Computed values

monoclinic TiBO3 (C2/c) / a search for other structures (r2SCAN+U, from learned potentials' guesses) / ΔE from this crystal to the lowest-energy alternative found by structure search: 16 meV/atom
monoclinic InLaSb2 (P2_1/m) / a search for other structures (r2SCAN+rVV10, from learned potentials' guesses) / ΔE from this crystal to the lowest-energy alternative found by structure search: 8 meV/atom